Simulation summary

According to r²SCAN+rVV10 on rescaled rev-vdW-DF2 geometries, B diffusion into the Sc-terminated ScSi(010) surface (b > a > c, B at 1.7 atoms per nm², from the best surface site into the best site within the top 2.15 Å) (remark: not checked against measurements) has an overall ΔE‡ (no ZPE correction) of 0.65 eV.

According to r²SCAN, interstitial Pt in MgZnO2 in Pmc21 (an ordered alloy) (remark: this charge state isn't settled) has a nearest-neighbour Pt–O distance, charge state +4 of 2.05 Å, a nearest-neighbour Pt–O distance, charge state +2 of 2.00 Å, a nearest-neighbour Pt–O distance, charge state +1 of 1.92 Å and a nearest-neighbour Pt–O distance, charge state 0 of 2.01 Å.

At the LDA level, La- and Nb-codoped o-HfO2 (Pca2₁), La at 6.25% and Nb at 6.25% of the cation sublattice ((001) thin film, in-plane biaxial strain 0%, one Hf28La2Nb2O64 quasirandom supercell, homogeneous ferroelectric switching along the Pbcm path in which O²⁻ penetrates the cation planes) (remark: the same calculation in r2SCAN+rVV10 missed its lab check; real films switch at far lower fields) shows an intrinsic coercive field for forward switching, from the steepest slope of the energy path of 18.2 MV/cm and an intrinsic coercive field from the maximum slope of the switching path, backward of 17.5 MV/cm.

According to LAK on r²SCAN+rVV10 geometries, 2H-MoTe2:Se (P63/mmc, [Se] = 5.4×10²⁰ cm⁻³, 2.08% of Te sites) (neutral dopants periodically arranged in the layered bulk, cell fixed to the undoped r2SCAN+rVV10 one, spin-orbit interaction omitted) (remark: not checked against measurements) has a free carriers per dopant in the host bands of 0.00.

According to r²SCAN, an O atom (neighbours Zn at 1.92 Å (which has 4 O), Zn at 2.00 Å (4 O), Ga at 2.04 Å (5 O), Ga at 2.05 Å (5 O); 3.74 Å from the defect) at interstitial H (charge -1; as H on metal; nearest metals Ga at 1.5 Å, Ga at 2.6 Å, Ga at 2.8 Å, Ga at 3.1 Å and Zn at 3.1 Å) in amorphous Ga-Zn-O with Ga:Zn = 2:1 (remark: such values missed their lab check; a learned potential made the glass; usually not the lowest form at this charge; includes a lasting rearrangement of the glass) has a C_Q (e²qQ/h) of ¹⁷O of -2.11 MHz and a ηQ of 0.74.

According to LAK on r²SCAN geometries, a Zn atom (bonded to 4 O; 2.89 Å from the defect) at an O vacancy (charge 0; the missing O was bonded to 3 In and 1 Zn; nearest metals In at 2.0 Å, In at 2.1 Å, Zn at 2.5 Å, In at 2.7 Å and Zn at 2.9 Å) in amorphous In-Ga-Zn oxide (In:Ga:Zn = 3:1:1) (remark: such values missed their lab check; a learned potential made the glass; it may ionize in a larger cell; the sign means little, as η is near 1) has a ⁶⁷Zn quadrupole coupling constant (C_Q) of 21.2 MHz.

At the PBEsol ΔSCF on r²SCAN+rVV10 geometries level, a surface Zn atom (bonded to 4 O; 1.3 Å below the adsorbate-free surface's top heavy atom) beside the adsorbed product of the step OH* + HCOOH → O2CH* + H2O on hydroxylated wurtzite ZnO(0001), with 5.6 bridging OH per nm² (coverage 0.92 per nm²) (remark: the slab has an unscreened polarization field; the slab's own field lowers the top's lines by roughly 0.2 eV against the substrate's; the product may have lower forms) shows a binding energy offset of the zinc 2p3/2 photoemission peak from the substrate's own peak of 0.60 eV.

At the r²SCAN level, an I_i center in rhodium silicide in Pnma (ground-state site, kick-out geometry with I on the Si site, I neighbors: 6 Rh and 4 Si, matrix Si shifted off-lattice, I source: HI, by-product: H2) (remark: not checked against measurements; the lowest interstitial has a host atom off its site, which may take a high barrier to reach; the small cell strains the interstitial, raising its energy) shows a heat of solution without zero-point correction of 6.04 eV and a dissolution energy including zero-point vibrational energy of 6.06 eV.

At the r²SCAN+rVV10 on rescaled rev-vdW-DF2 geometries level, H out-diffusion at the stepped Ir(211) surface (H coverage 15.1 nm⁻² (11 per cell), least strongly bound atom, lowest-energy site at depth 2.15–4.3 Å → lowest-energy subsurface site at depth ≤ 2.15 Å, others stay on the surface) (remark: not checked against measurements; not the effective barrier, as the route passes a lower minimum that would trap the atom) shows an energy of the saddle point relative to the starting site, without zero-point energy of 0.20 eV.

At the DD-PBE0 on HSE06 geometries level, a Ni_Si center in disilicon dinitride oxide in Cmc21 (charge -2, spin 1, about C1 symmetry, nucleus: Si with 1 O at 1.57 Å and 3 N at 1.74 to 1.75 Å, 3.06 Å from the atom with the most spin) (remark: the isotropic part lacks core polarization) shows a ²⁹Si isotropic hyperfine coupling constant of -7.71 MHz and an anisotropic ²⁹Si hyperfine constant b (A∥ = a + 2b) of -0.81 MHz.

According to r²SCAN on HSE06 geometries, the Nb_Hf-N_i associate in monoclinic hafnium dioxide in P21/c (charge -1, spin 1/2, about C1 symmetry, nucleus: O with 3 Hf at 2.14 to 2.24 Å and 1 Nb at 2.23 Å, 2.23 Å from the atom with the most spin) (remark: this charge is never the stable one) has an eQV_zz/h at the ¹⁷O nucleus of -0.95 MHz and a ∫(ρ↑ − ρ↓) dV over the atom's Voronoi cell of 0.040 electrons.

According to HSE, a Sr_Ga center in β-gallia in C2/m (Ga site with O coordination number 6 and average bond distance 2.00 Å, supercell moment 2 μB for charge +1, 1 μB for charge 0, metastable atomic arrangement for charge 0) (remark: the same atoms are lower as another defect) has a mass-weighted displacement ΔQ between charge states +1 and 0 of 2.59 amu^½ Å and a maximum atomic displacement between charge states +1 and 0 of 0.22 Å.

At the r²SCAN level, an O atom (bonded to 3 In and 1 Zn; 2.97 Å from the defect) at interstitial H (charge +1; as a hydroxyl; nearest metals Zn at 2.4 Å, Zn at 2.4 Å, In at 2.5 Å, In at 2.6 Å and Ga at 2.7 Å) in a-In–Ga–Zn–O with cation ratio In:Ga:Zn = 2:1:2 (remark: not checked against measurements; a learned potential made the glass; without the cell's charged background, about 0.2 eV higher per unit of positive charge; with the core hole its sign may differ) shows an O 1s binding energy shift without final-state effects, relative to the O average in the defect-free film of 0.31 eV and an initial-state ΔBE(O 1s) vs. the same atom without the defect of 0.27 eV.

According to r²SCAN-D4//ωB97X-D3(BJ), the product complex of the gas-phase ligand exchange W((CH3)3CN)2(N(CH3)2)2 + AlH3 → WH((CH3)3CN)2(N(CH3)2) + AlH2(N(CH3)2) (singlet) (remark: not checked against measurements) has a ΔH(298 K) relative to separated reactants of -193.2 kJ mol⁻¹.

At the optB86b-vdW on r²SCAN geometries level, In diffusion via vacancies in tantalum monocarbide in Fm-3m (substitutional on the C site, paired with V_C) (remark: the same calculation in r2SCAN missed its lab check) shows a Q at fixed vacancy concentration of 2.92 eV.

According to r²SCAN+rVV10, a near-interface Ge dangling-bond defect backed by one Ge and two O in GeO2 on Ge(001) (model 2) (1.1 Å into the amorphous GeO2 from interface 1, total charge 0, reaction: Ge• + NH3 → Ge-NH2 + H) (remark: one path at one site in one model; the bonds that change differ from those named; the released atom ends up bonded, not free; a carrier stays in the bands, so the reacting atoms have another charge; not checked against measurements) has an activation energy of the forward reaction of 1.51 eV, an activation energy for the reverse reaction, Ea,r of 1.06 eV and a reaction energy, ΔE of 0.45 eV.